{"formula": "germanium", "case": "Sb substitutional adjacent to an O interstitial defect, +1 charge state, lattice parameters fixed at experimental values", "xc": "r2SCAN meta-GGA", "net Bader charge of one germanium atom located 1.7 Å from the centre of the defect [e]": 0.58, "net Bader charge of one germanium atom located 2.8 Å from the centre of the defect [e]": 0.02, "net Bader charge of one germanium atom located 3.0 Å from the centre of the defect [e]": 0.01, "net Bader charge of one germanium atom located 3.2 Å from the centre of the defect [e]": 0.56, "net Bader charge of one germanium atom located 3.5 Å from the centre of the defect [e]": -0.01, "average Bader charge of 2 Ge atoms 3.6 Å from the defect center [e]": 0.01}
{"formula": "rutile GeO2", "sg": "P42/mnm", "case": "Hg on Ge's site, charge -2, atom: Ge with 6 O at 1.80 to 1.94 Å, 2.9 Å from the defect", "xc": "r2SCAN meta-GGA", "QTAIM atomic charge of Ge in the ground state [e]": 2.61, "Δq_Bader(Ge) relative to the pristine bulk [e]": 0.03}
{"formula": "H-terminated Si0.5Ge0.5(100)-(2×1) (one H per dimer atom)", "case": "surface Ge atom (bonded to H, Si and Ge, and to S of the adsorbate; 0.1 Å below the adsorbate-free surface's top heavy atom) beside reacted SF4 (split into F3S (on Ge) and F (on Si)), adsorbed at an areal density of 0.82/nm²", "xc": "r2SCAN on r2SCAN+rVV10 geometries", "remark": "one random arrangement of the alloy; other products may be lower", "atoms-in-molecules (AIM) charge on Ge in the ground state [e]": 0.50, "q_Bader(Ge) with the core hole (hole charge included) [e]": 0.19}
{"formula": "interstitial Ge atom in organosilicate glass (SiCOH) with 25% CH2 bridges", "case": "charge state q = 0, lowest-energy site per supercell, averaged over supercells", "xc": "r2SCAN meta-GGA", "remark": "the glass is a bond-switching model", "QTAIM charge of Ge [e]": 1.08, "net magnetic moment (spin) [μ_B]": 0.0}
{"formula": "Ti2CN", "sg": "I41/amd, No. 141", "case": "Ge dopant on a Ti site, chemically ordered alloy", "xc": "r2SCAN meta-GGA", "q_Bader(Ge) [e]": 1.71, "μ(Ge) [μ_B]": 0, "Ω_rel [Å³]": 0.9, "shortest Ge-C interatomic distance [Å]": 2.05, "shortest Ge-N interatomic distance [Å]": 2.13}
{"formula": "molybdenum", "sg": "Im-3m, No. 229", "case": "(100) cleavage through a layer of substitutional Ge on Mo sites, 2.52 Ge atoms/nm² (1 per 4 primitive surface cells), charge-neutral supercell, cleaved between atomic layers 1.58 Å apart, Ge on the relaxed cleavage surface", "xc": "r2SCAN meta-GGA", "remark": "r2SCAN probably overstates the clean faces' magnetism", "q_Bader(Ge) [e]": -0.59, "shortest Ge-Mo interatomic distance [Å]": 2.717, "height h_Ge above the highest host surface atom [Å]": 0.15}